Simulation summary

1. V<sub>4</sub>N<sub>3</sub>(100) slab (No. 139), 4.0 Å thick film: r2SCAN γ<sub>surf</sub> 1.34 J m⁻²
2. Ge<sub>7</sub>C (No. 215), neutral C monovacancy, 32-atom supercell, C-rich conditions: MACE-MPA-0 (machine-learned potential) formation energy -0.42 eV
3. TiGa<sub>2</sub>, thin film exposing the (001) face, approximately 12 Å thick, with In on the outermost Ga sites: HSE06 WF 3.89 eV
4. SrLa<sub>2</sub>Cu<sub>6</sub> (No. 191): PBEsol E<sub>f</sub> -0.10 eV/atom